Compound	Symmetry	System	Method	Remark	Result
niobium trialuminide	#139	vacancy-mediated migration of vanadium, substitutional on the Al site, paired with V_Al	RPBE on r2SCAN geometries	-	magnetic moment of V at the transition state 0 μB
amorphous gallium zinc oxide with an atomic Ga:Zn ratio of 1:1	-	90 O atoms, quenched, defect-free, sample ID 7	HSE06 on r2SCAN geometries	such values missed their lab check; a learned potential made the glass	average magnitude of the ¹⁷O quadrupole coupling constant C_Q over all O atoms 4.22 MHz; ¹⁷O QCC C_Q (mean magnitude over the 60 oxygen atoms coordinated to 3 metal centers) 4.94 MHz; ¹⁷O QCC C_Q (mean magnitude over the 30 oxygen atoms coordinated to 4 metal centers) 2.78 MHz